DFT results

| Compound | System | Functional | Remark | Lasting energy change (of the relaxed slab holding the He and whatever left it, at rest, over the untouched slab and the free projectile) [eV] |
|---|---|---|---|---|
| bare (100) face of Si with tilted dimers in p(2×2) periodicity | one impact of a neutral 25 eV He atom, incident along the normal, on a line that passes 1.79 Å from Si at the top and 0.84 Å from Si 1.4 Å below the top, slab at 0 K | r2SCAN+rVV10 on r2SCAN geometries | not checked against measurements; a longer run might end differently; one trajectory, not a mean | 2.30 |